{"compound": "boron diffusion along the (11-22)[1-100] symmetric tilt grain boundary in hexagonal close-packed ruthenium", "method": "RPBE", "remark": "the same calculation in r2SCAN missed its lab check", "migration barrier of the interstitial B (along [1-100]) [eV]": 2.75, "migration barrier of the interstitial B (along [11-2-3]) [eV]": 2.11}
{"compound": "B diffusion along the Σ13 (431)[-111] symmetric tilt grain boundary in bcc W", "method": "RPBE", "remark": "the same calculation in r2SCAN missed its lab check", "migration barrier of the interstitial B (along [-111]) [eV]": 0.90, "migration barrier of the interstitial B (along [2-57]) [eV]": 2.90}